First-principles data

| Crystal | Space group | System | Theory | Remark | Result |
|---|---|---|---|---|---|
| LaPd2B2C | #139 | - | r²SCAN | - | volume 13.4 Å^3/atom |
| Na2In2Sb7As | #11 | temperature: 600, bands: hse06, carriers: electrons, doping: 19 | AMSET without the carriers' screening of phonons (r2SCAN's bands fitted to HSE06's, with spin-orbit coupling) | - | inverse electron lifetime due to polar phonons in the impurity-free crystal at 600 K 88.7 per ps; n-type Seebeck coefficient S (10¹⁹ cm⁻³, 600 K, AMSET) -401 μV K⁻¹ |
| Sc3GaO | #221 | - | r²SCAN | - | E_form -1.64 eV/atom |
| AlTaN2(20-21) surface | #194 | - | r²SCAN | may be polar | specific surface energy 2.66 J/m^2 |